unimolecular decomposition AsH2I⁻ → I⁻ + AsH2 in vacuum by ωB97M-V//ωB97X-D3(BJ) (remark: not checked against measurements) => dissociation energy at 0 K 0.34 eV
the gas-phase dissociation AsCl2(OEt)⁺ → AsCl2⁺ + OEt by ωB97M-V//ωB97X-D3(BJ) (remark: not checked against measurements; a structure keeps a stray imaginary mode; the ion is at best metastable) => dissociation energy at 0 K 1.87 eV
gas-phase dissociation Bi(OMe)3⁺ → Bi(OMe)2⁺ + OCH3 by ωB97M-V//ωB97X-D3(BJ) (remark: not checked against measurements) => dissociation energy at 0 K 1.07 eV
dissociation of gaseous NbO2Cl⁺ into NbOCl and O⁺ by ωB97M-V//ωB97X-D3(BJ) (remark: not checked against measurements) => dissociation energy at 0 K 9.65 eV